Computed values

amorphous In-Zn-O with In:Zn = 1:5, O atom (of a hydroxyl; neighbours Zn at 1.99 Å (which has 4 O), Zn at 2.04 Å (4 O), Zn at 2.07 Å (5 O); H at 0.999 Å; 1.0 Å from the defect) at interstitial H (charge +1; as a hydroxyl; nearest metals Zn at 2.3 Å, Zn at 2.4 Å, Zn at 2.6 Å, Zn at 2.7 Å and Zn at 2.8 Å) / LAK on r2SCAN geometries (remark: such values missed their lab check; a learned potential made the glass; includes a lasting rearrangement of the glass) / C_Q (e²qQ/h) of ¹⁷O -4.63 MHz / asymmetry parameter η of the electric field gradient tensor 0.19
amorphous Ga-Zn-O with Ga:Zn = 1:1, O atom (bonded to 2 Ga and 1 Zn at 1.84 to 2.04 Å), melt-quench model no. 3, without defects / r2SCAN (remark: such values missed their lab check; a learned potential made the glass) / C_Q (e²qQ/h) of ¹⁷O 5.49 MHz / asymmetry parameter η of the electric field gradient tensor 0.68
amorphous In-Ga-O with In:Ga = 1:1, O atom (bonded to 3 In and 1 Ga; 3.48 Å from the defect) at interstitial H (charge -1; as a hydroxyl; nearest metals In at 2.5 Å, In at 2.5 Å, In at 2.6 Å, In at 2.8 Å and Ga at 3.0 Å) / HSE06 on r2SCAN geometries (remark: such values missed their lab check; a learned potential made the glass; metals trap two of the electrons, and in HSE06 such forms are almost never as stable as charge +1; includes a lasting rearrangement of the glass) / C_Q (e²qQ/h) of ¹⁷O 1.82 MHz
amorphous In-Ga-O with In:Ga = 3:1, O atom (bonded to 3 In and 1 Ga; 3.91 Å from the defect) at interstitial H (charge -1; as H on metal; nearest metals In at 1.9 Å, In at 1.9 Å, In at 2.4 Å, In at 3.1 Å and In at 3.2 Å) / LAK on r2SCAN geometries (remark: such values missed their lab check; a learned potential made the glass; usually not the lowest form at this charge) / C_Q (e²qQ/h) of ¹⁷O 1.99 MHz
amorphous phase of In-Ga-Zn-O with 1:1:4 cation stoichiometry, O atom (bonded to 4 Zn; 2.74 Å from the defect) at an O vacancy with one H 2.9 Å away (charge -1; as H on metal; the missing O was bonded to 4 Zn; the metals nearest to the vacant site are Zn at 1.1 Å, Zn at 1.6 Å, Zn at 2.2 Å, Zn at 3.2 Å and Zn at 3.3 Å) / HSE06 on r2SCAN geometries (remark: such values missed their lab check; a learned potential made the glass; metals trap two of the electrons, and in HSE06 such forms are almost never as stable as charge +1; includes a lasting rearrangement of the glass) / C_Q (e²qQ/h) of ¹⁷O 3.43 MHz
amorphous In-Zn oxide (In:Zn = 1:2), O atom (bonded to 2 In and 2 Zn; 3.38 Å from the defect) at interstitial H (charge -1; as a hydroxyl; nearest metals Zn at 2.3 Å, Zn at 2.4 Å, In at 2.8 Å, Zn at 3.0 Å and In at 3.0 Å) / HSE06 on r2SCAN geometries (remark: such values missed their lab check; a learned potential made the glass; it may ionize in a larger cell; metals trap two of the electrons, and in HSE06 such forms are almost never as stable as charge +1) / C_Q (e²qQ/h) of ¹⁷O -0.75 MHz
amorphous Ga-Zn-O with Ga:Zn = 2:1, O atom (bonded to 1 Ga and 2 Zn at 1.82 to 2.00 Å), melt-quench model no. 7, without defects / r2SCAN (remark: such values missed their lab check; a learned potential made the glass) / C_Q (e²qQ/h) of ¹⁷O -3.68 MHz / asymmetry parameter η of the electric field gradient tensor 0.71
amorphous In-Ga-Zn oxide (In:Ga:Zn = 2:1:3), O atom (bonded to 4 In; 3.78 Å from the defect) at an O vacancy holding one H (charge -1; as H on metal; the missing O was bonded to 1 In and 2 Zn; nearest metals Zn at 1.2 Å, In at 1.8 Å, Zn at 2.0 Å, Zn at 3.2 Å and Zn at 3.3 Å) / HSE06 on r2SCAN geometries (remark: such values missed their lab check; a learned potential made the glass; it may ionize in a larger cell; metals trap two of the electrons, and in HSE06 such forms are almost never as stable as charge +1) / C_Q (e²qQ/h) of ¹⁷O -3.46 MHz
amorphous In-Ga-Zn oxide (In:Ga:Zn = 1:4:1), O atom (bonded to 3 In and 1 Ga; 3.61 Å from the defect) at interstitial H (charge -1; as a hydroxyl; nearest metals Ga at 2.2 Å, Ga at 2.7 Å, Ga at 2.7 Å, Ga at 2.8 Å and In at 3.0 Å) / LAK on r2SCAN geometries (remark: such values missed their lab check; a learned potential made the glass; metals trap two of the electrons, and in HSE06 such forms are almost never as stable as charge +1; includes a lasting rearrangement of the glass) / C_Q (e²qQ/h) of ¹⁷O 2.61 MHz
amorphous In-Ga-O with In:Ga = 1:2, O atom (bonded to 1 In and 2 Ga; 2.78 Å from the defect) at an O vacancy (charge 0; the missing O was bonded to 3 In and 1 Ga; nearest metals In at 1.7 Å, Ga at 2.1 Å, In at 2.3 Å, In at 2.4 Å and Ga at 3.0 Å) / LAK on r2SCAN geometries (remark: such values missed their lab check; a learned potential made the glass; the sign means little, as η is near 1) / C_Q (e²qQ/h) of ¹⁷O -3.98 MHz
amorphous In-Zn-O with In:Zn = 2:1, O atom (bonded to 3 In and 1 Zn; 2.66 Å from the defect) at interstitial H (charge +1; as a hydroxyl; nearest metals Zn at 2.3 Å, In at 2.6 Å, In at 2.7 Å, In at 2.7 Å and In at 2.8 Å) / HSE06 on r2SCAN geometries (remark: such values missed their lab check; a learned potential made the glass; the structure isn't a minimum in HSE06) / C_Q (e²qQ/h) of ¹⁷O 2.05 MHz
amorphous In-Ga-O with In:Ga = 1:5, O atom (bonded to 1 In and 2 Ga at 1.84 to 2.10 Å), melt-quench model no. 4, without defects / r2SCAN (remark: such values missed their lab check; a learned potential made the glass) / C_Q (e²qQ/h) of ¹⁷O 4.51 MHz / asymmetry parameter η of the electric field gradient tensor 0.42
amorphous phase of In-Ga-Zn-O with 1:3:2 cation stoichiometry, O atom (bonded to 2 Ga and 1 Zn at 1.85 to 2.04 Å), melt-quench model no. 6, without defects / HSE06 on r2SCAN geometries (remark: such values missed their lab check; a learned potential made the glass) / C_Q (e²qQ/h) of ¹⁷O 5.87 MHz
amorphous In-Ga-Zn oxide (In:Ga:Zn = 4:1:1), O atom (bonded to 3 In; 2.78 Å from the defect) at an O vacancy holding one H (charge +1; as H on metal; the missing O was bonded to 3 In; nearest metals In at 2.1 Å, In at 2.2 Å, In at 2.9 Å, In at 3.7 Å and In at 3.7 Å) / HSE06 on r2SCAN geometries (remark: such values missed their lab check; a learned potential made the glass) / C_Q (e²qQ/h) of ¹⁷O 4.87 MHz
amorphous In-Ga-Zn oxide (In:Ga:Zn = 1:2:1), O atom (bonded to 3 Ga; 3.35 Å from the defect) at interstitial H (charge +1; as a hydroxyl; nearest metals Ga at 2.4 Å, Ga at 2.5 Å, Zn at 2.9 Å, In at 3.1 Å and Ga at 3.2 Å) / r2SCAN (remark: such values missed their lab check; a learned potential made the glass) / C_Q (e²qQ/h) of ¹⁷O 3.99 MHz / asymmetry parameter η of the electric field gradient tensor 0.60
amorphous phase of In-Ga-Zn-O with 2:1:1 cation stoichiometry, O atom (bonded to 4 In; 3.69 Å from the defect) at interstitial H (charge -1; as a hydroxyl; nearest metals Zn at 2.6 Å, In at 2.7 Å, In at 3.0 Å, In at 3.1 Å and In at 3.1 Å) / r2SCAN (remark: such values missed their lab check; a learned potential made the glass; metals trap two of the electrons, and in HSE06 such forms are almost never as stable as charge +1; includes a lasting rearrangement of the glass) / C_Q (e²qQ/h) of ¹⁷O -2.48 MHz / asymmetry parameter η of the electric field gradient tensor 0.24
amorphous phase of In-Ga-Zn-O with 3:1:1 cation stoichiometry, O atom (bonded to 2 In and 2 Zn; to 1 In and 2 Zn without the defect; 2.71 Å from the defect) at an O vacancy holding one H (charge -1; as H on metal; the missing O was bonded to 2 In and 2 Zn; nearest metals Zn at 1.8 Å, Zn at 1.9 Å, In at 2.1 Å, In at 2.6 Å and Zn at 3.7 Å) / r2SCAN (remark: such values missed their lab check; a learned potential made the glass; it may ionize in a larger cell; metals trap two of the electrons, and in HSE06 such forms are almost never as stable as charge +1) / C_Q (e²qQ/h) of ¹⁷O 4.77 MHz / asymmetry parameter η of the electric field gradient tensor 0.48
amorphous phase of In-Ga-Zn-O with 2:3:1 cation stoichiometry, O atom (bonded to 2 In and 1 Ga; 3.56 Å from the defect) at an O vacancy with one H 2.9 Å away (charge -1; as H on metal; the missing O was bonded to 1 In and 2 Ga; the metals nearest to the vacant site are Ga at 1.4 Å, Ga at 1.6 Å, In at 2.2 Å, Ga at 2.8 Å and Ga at 3.5 Å) / HSE06 on r2SCAN geometries (remark: such values missed their lab check; a learned potential made the glass; metals trap two of the electrons, and in HSE06 such forms are almost never as stable as charge +1) / C_Q (e²qQ/h) of ¹⁷O 5.59 MHz
amorphous In-Ga-Zn oxide (In:Ga:Zn = 3:2:1), O atom (bonded to 3 In; 3.23 Å from the defect) at interstitial H (charge +1; as a hydroxyl; nearest metals Ga at 2.4 Å, Zn at 2.7 Å, In at 2.7 Å, Ga at 2.8 Å and In at 3.2 Å) / LAK on r2SCAN geometries (remark: such values missed their lab check; a learned potential made the glass) / C_Q (e²qQ/h) of ¹⁷O 3.92 MHz
amorphous Ga-Zn-O with Ga:Zn = 5:1, O atom (bonded to 3 Ga at 1.88 to 1.96 Å), melt-quench model no. 5, without defects / r2SCAN (remark: such values missed their lab check; a learned potential made the glass) / C_Q (e²qQ/h) of ¹⁷O 5.84 MHz / asymmetry parameter η of the electric field gradient tensor 0.25
amorphous phase of In-Ga-Zn-O with 3:1:2 cation stoichiometry, O atom (bonded to 1 In, 1 Ga and 1 Zn; 2.73 Å from the defect) at an O vacancy (charge 0; the missing O was bonded to 3 In and 1 Ga; nearest metals In at 1.9 Å, In at 2.1 Å, In at 2.3 Å, Ga at 2.9 Å and Zn at 3.3 Å) / LAK on r2SCAN geometries (remark: such values missed their lab check; a learned potential made the glass) / C_Q (e²qQ/h) of ¹⁷O 3.96 MHz
amorphous In-Ga oxide (In:Ga = 2:1), O atom (bonded to 4 In at 2.12 to 2.33 Å), defect-free, quenched sample 8 / r2SCAN (remark: such values missed their lab check; a learned potential made the glass) / C_Q (e²qQ/h) of ¹⁷O 1.91 MHz / asymmetry parameter η of the electric field gradient tensor 0.63
amorphous phase of In-Ga-Zn-O with 10:1:1 cation stoichiometry, O atom (bonded to 4 In; to 3 In without the defect; 3.73 Å from the defect) at two interstitial H from a split H2 (charge 0; as one H on metal and a hydroxyl; the metals nearest to either H are In at 1.9 Å, In at 2.0 Å, In at 2.5 Å, In at 2.6 Å and In at 2.7 Å) / HSE06 on r2SCAN geometries (remark: such values missed their lab check; a learned potential made the glass) / C_Q (e²qQ/h) of ¹⁷O 3.51 MHz
amorphous In-Zn-O with In:Zn = 1:1, O atom (bonded to 2 In and 2 Zn; to 1 In and 2 Zn without the defect; 3.32 Å from the defect) at interstitial H (charge -1; as a hydroxyl; nearest metals Zn at 2.4 Å, Zn at 2.5 Å, Zn at 2.8 Å, Zn at 2.8 Å and Zn at 2.8 Å) / LAK on r2SCAN geometries (remark: such values missed their lab check; a learned potential made the glass; it may ionize in a larger cell; metals trap two of the electrons, and in HSE06 such forms are almost never as stable as charge +1; the sign means little, as η is near 1) / C_Q (e²qQ/h) of ¹⁷O 2.36 MHz
amorphous phase of In-Ga-Zn-O with 5:1:6 cation stoichiometry, O atom (bonded to 2 In and 3 Zn at 1.98 to 2.38 Å), melt-quench model no. 6, without defects / HSE06 on r2SCAN geometries (remark: such values missed their lab check; a learned potential made the glass) / C_Q (e²qQ/h) of ¹⁷O 2.81 MHz
amorphous In-Zn oxide (In:Zn = 5:1), O atom (bonded to 4 In at 2.12 to 2.25 Å), defect-free, quenched sample 5 / r2SCAN (remark: such values missed their lab check; a learned potential made the glass) / C_Q (e²qQ/h) of ¹⁷O 2.29 MHz / asymmetry parameter η of the electric field gradient tensor 0.47
amorphous Ga-Zn-O with Ga:Zn = 1:2, O atom (bonded to 1 Ga and 3 Zn; 3.80 Å from the defect) at interstitial H (charge -1; as a hydroxyl; nearest metals Zn at 2.3 Å, Zn at 2.4 Å, Zn at 2.4 Å, Zn at 2.7 Å and Ga at 2.9 Å) / LAK on r2SCAN geometries (remark: such values missed their lab check; a learned potential made the glass; it may ionize in a larger cell; metals trap two of the electrons, and in HSE06 such forms are almost never as stable as charge +1; includes a lasting rearrangement of the glass) / C_Q (e²qQ/h) of ¹⁷O 5.15 MHz
amorphous phase of In-Ga-Zn-O with 2:1:2 cation stoichiometry, O atom (neighbours Ga at 1.87 Å (which has 5 O), Zn at 1.88 Å (4 O), Zn at 1.90 Å (5 O); 3.7 Å from the defect) at an O vacancy holding one H (charge +1; as H on metal; the missing O was bonded to 1 In and 3 Zn; nearest metals Zn at 1.9 Å, Zn at 2.3 Å, Zn at 2.5 Å, In at 2.8 Å and Zn at 3.8 Å) / HSE06 on r2SCAN geometries (remark: such values missed their lab check; a learned potential made the glass) / C_Q (e²qQ/h) of ¹⁷O 4.55 MHz / asymmetry parameter η of the electric field gradient tensor 0.34
glassy Ga2O3, O atom (bonded to 3 Ga at 1.84 to 1.95 Å), melt-quench model no. 6, without defects / r2SCAN (remark: such values missed their lab check; a learned potential made the glass) / C_Q (e²qQ/h) of ¹⁷O 4.90 MHz / asymmetry parameter η of the electric field gradient tensor 0.48